crystal & case & theory & remark & result \\
\hline
model of the nitrided SiO$_2$–4H-SiC(11$\bar{2}$0) interface & Si atom (bonded to 1 H at 1.48 Å, 1 N at 1.77 Å and 2 C at 1.91 to 1.92 Å; 3.4 Å from the defect's centre; 0.7 Å into the 4H-SiC from the interface) at interstitial H (charge +1; at the interface) in a stack & r2SCAN ΔSCF on HSE06 geometries & atoms' shifts narrowly missed their lab check; one small model of the interface; the frozen core made Si's shifts 12% too large in test molecules & ΔE$_B$(Si 2p) relative to the mean E$_B$ inside the 4H-SiC without the defect 1.00 eV \\
Si(111)–SiO$_2$ interface & Si atom (bonded to 3 O at 1.61 to 1.63 Å and 1 Si at 2.33 Å; 1.2 Å from the defect's centre; 2.3 Å into the amorphous SiO2 from the interface) at an O vacancy (charge 0; 2.5 Å into the amorphous SiO2 from the interface) in a stack & r2SCAN ΔSCF on HSE06 geometries & atoms' shifts narrowly missed their lab check; one small model of the interface; the frozen core made Si's shifts 12% too large in test molecules; includes this model's interface dipole & Si 2p core-level shift relative to the mean binding energy inside defect-free Si 2.77 eV \\